Calculated properties

WC gives InAl5P3Sb3 (P3m1) an electronic density of states near the Fermi level (within about 0.4 eV) of 0.076 states/eV per atom.
HSE06 gives Rh4LaCaGe4 (P4/mmm) a formation energy of -1.03 eV/atom.
HSE06+D3 gives C10H6I2N2O4 (P-1) a calculated minimum direct energy gap of 2.198 eV.
HSE06 predicts that AgCa2LiCl6 (R3) (+1% biaxial strain in the (0001) plane) has a calculated minimum direct energy gap of 5.271 eV, an orientationally averaged effective hole mass (harmonic average) of 2.936 m_0, a ΔE vs. the undeformed cell of -0.130 meV per atom and an average in-plane stress (tensile positive) of 0.457 GPa.
PBEsol predicts that manganese mononitride (I4/mmm) has a cell volume per atom of 8.5 Å³ per atom.
PBEsol predicts that Cu3NiPt2 (C2/m) has a cell volume per atom of 12.5 Å³ per atom.
HSE06 gives Ni2Pt2Pd3Mn3 (P4mm) (remark: doubtful: it relaxed to a cell whose proportions differ from the given one's by over 8%) an electronic density of states near the Fermi level (within about 0.2 eV) of 0.316 states/eV per atom, a spin polarization around the Fermi energy of -32.28 % and a maximum site-projected spin moment of 4.356 Bohr magnetons.
Measurements on unstrained BeTe (F-43m) find a smallest direct gap of 4.1 eV (298 K). M08-SO predicts that beryllium telluride (F-43m) (+2.4% uniaxial strain along [110]) has a calculated minimum direct energy gap of 6.167 eV.
rev-vdW-DF2 gives Tl2Al2Se3Te (Pm) a mean distance between the thallium site and the 4 closest atoms of 2.874 Å.
PBEsol gives UCoGa5 (P4/mmm) (+1.5% biaxial strain in the (001) plane, other dimensions held) an electronic density of states near the Fermi level (within about 0.2 eV) of 0.656 states/eV per atom, a ΔE vs. the undeformed cell of 6.261 meV per atom and an average in-plane stress (tensile positive) of 3.906 GPa.
r2SCAN+D3(BJ) predicts that SnZr2SSe5 (Cm) (remark: doubtful: the gap is so narrow that the bands may be inverted) has an orientationally averaged effective hole mass (harmonic average) of 0.595 m_0.
HSE06 gives ordered Sn0.5Si0.5C2As4 (P-43m) a calculated bandgap of 0.00 eV.
r2SCAN+SOC predicts that GaCoMn2 (P4/mmm) has an electronic density of states near the Fermi level (within about 0.2 eV) of 0.311 states/eV per atom, a maximum site-projected spin moment of 3.293 Bohr magnetons and a magnitude of the largest atomic orbital magnetic moment of 0.054 Bohr magnetons.
r2SCAN+D3(BJ) predicts that C8H6N2O2S4 (P-1) (at 0.5 GPa) has an orientationally averaged effective hole mass (harmonic average) of 0.727 m_0.
WC gives Ir3Ca2Si (R-3m) (remark: doubtful: it includes the strain energy of another functional's geometry) a formation energy of -0.61 eV/atom.
r2SCAN+D3(BJ) gives Bi2Ge3O9 (P6_3/m) an orientationally averaged effective hole mass (harmonic average) of 1.466 m_0.
MS2 predicts that CrRh2S4 (Fd-3m) has an electronic density of states near the Fermi level (within about 0.4 eV) of 0.596 states/eV per atom and a maximum site-projected spin moment of 3.106 Bohr magnetons.
PET-OMat-S+D3(BJ) (machine-learned potential) gives zirconium silicon sulfide (P4/nmm) a frequency of the lowest Γ-point optical mode (negative values denote imaginary frequencies) of 140.1 cm⁻¹.
rev-vdW-DF2 gives ZrAg3KSe2S2 (Cmm2) (+3% biaxial strain in the (001) plane, other dimensions held) a calculated bandgap of 0.96 eV.
LDA gives SnZrPb2O6 (P4/mmm) a formation energy of -2.23 eV/atom.
PET-OMat-S (machine-learned potential) gives ordered Sn0.5Ge0.25Si0.25 (R-3m) (+1.2% biaxial strain in the (11-20) plane) a ΔE vs. the undeformed cell of 2.413 meV per atom and an average in-plane stress (tensile positive) of 1.118 GPa.
AM05 gives iron digermanide (P4/mmm) (spins alternating (100) planes) (remark: doubtful: it includes the strain energy of another functional's geometry) an energy difference E − E(FM start) of 0.64 meV per Fe atom.
PET-OMat-S (machine-learned potential) predicts that CoMoWTi (Imm2) has a cell volume per atom of 14.8 Å³ per atom.
PET-OMat-S (machine-learned potential) gives Cd2Be5S7 (R3m) a cell volume per atom of 17.4 Å³ per atom.
HSE06 gives magnesium cyanamide (R-3m) (-1% uniaxial strain along [0001]) a cell volume per atom of 10.9 Å³ per atom.
In the lab, CrTe (P63/mmc) shows an ordered moment of 2.45 μB (NiAs type, for Cr). r2SCAN gives NiAs-type chromium monotelluride an electronic density of states near the Fermi level (within about 0.2 eV) of 0.366 states/eV per atom, an average vF of 4.170 10⁵ m/s, a spin polarization around the Fermi energy of 99.79 % and a maximum site-projected spin moment of 3.597 Bohr magnetons.
r2SCAN predicts that Sn3Cu7Ni2 (P3m1) (at 20 GPa) has a volumetric change of -10.27 %.
r2SCAN predicts that PdZr2Si2 (Immm) (+3% uniaxial strain along [010]) has a calculated bandgap of 0.00 eV.
PBEsol predicts that GaCu2AuS4 (I-42m) (-2% biaxial strain in the (001) plane) has a reflectivity at 589 nm of 4.556 %, a refractive index at 589 nm of 1.461, a k (589 nm) of 0.258, a refractive index at 193 nm of 2.192 and a k (193 nm) of 1.587.
PBEsol gives In2Au (Pnma) an electronic density of states near the Fermi level (within about 0.4 eV) of 0.380 states/eV per atom.
r2SCAN predicts that CdCu2SiSe2Te2 (Fmm2) (-0.75% biaxial strain in the (100) plane) has a cell volume per atom of 24.9 Å³ per atom.
HSE06 predicts that Hf5Fe4Au (P4/mmm) (remark: doubtful: it includes the strain energy of another functional's geometry) has a formation energy of 0.03 eV/atom.